Calculated properties

*CHNH → *CNH + *H over Ru(10-15); harmonic transition-state theory on optB88-vdW//rev-vdW-DF2 (remark: the same calculation in rev-vdW-DF2 missed its lab check on barriers); 200 °C forward rate constant, log10(k/s⁻¹): 12.4; 300 °C forward rate constant, log10(k/s⁻¹): 12.6; 400 °C forward rate constant, log10(k/s⁻¹): 12.7; 300 °C reverse rate constant per site at unit coverages, log10(k/s⁻¹): 6.3